compound  symmetry  functional  remark  result
cubic LaPa3As4  Pm-3m  r2SCAN  -  density 9.31 g/cc; crystal binding energy relative to isolated atoms 5.63 eV atom⁻¹; density of states at the Fermi energy 1.178 per eV per atom
monoclinic Rb2Cd2O3  C2/m  HSE06  -  calculated band-gap energy 2.15 eV
rhombohedral UZrB24  R-3m  r2SCAN  -  maximum local magnetic moment 1.34 Bohr magnetons; J_s 0.00 T; magnitude of the spin polarisation of the Fermi-level density of states 0.0 %; energy of the lowest non-ferromagnetic order relative to the ferromagnetic state -15 meV per magnetic atom
rhombohedral ThNF  R-3m  r2SCAN  -  bulk modulus B_0 147 GPa
orthorhombic Rb4MgCdO4  I222  r2SCAN  -  average volume per atom 20.1 Å3/atom
ZnMoO4·H2O  Fddd  r2SCAN  -  formation enthalpy -1.61 eV atom⁻¹
monoclinic BaP3  C2/m  r²SCAN+rVV10  -  density 3.89 g/cc; crystal binding energy relative to isolated atoms 4.07 eV atom⁻¹
cubic Al4C3  Fd-3m  r2SCAN  -  magnetization M 0.00 μB per atom
−2%-strained Pt/Ru(0001) surface at 1 Pa and 25 °C  -  Ours   (PBE)  counted from water less hydrogen  energy of O(ads) 1.96 eV
tetragonal ScMg2  P4/nmm  r2SCAN  -  formation enthalpy -0.03 eV atom⁻¹
Ca3Pd  Pnma  r2SCAN  -  average volume per atom 31.5 Å3/atom
Ce2Ni7RhP  Amm2  r2SCAN  -  average volume per atom 14.2 Å3/atom
tetragonal NaAcS2  I41/amd  PBEsol  -  density 4.83 g/cc
TiRhAs  Pnma  r²SCAN+rVV10  -  formation enthalpy -0.98 eV atom⁻¹
(001)-oriented orthorhombic Rb2Yb5Si12 surface  Immm  r²SCAN+rVV10  -  work function 2.15 eV
orthorhombic Sr8Mn8O21  Pmm2  r²SCAN+U  -  magnetization M 0.00 μB per atom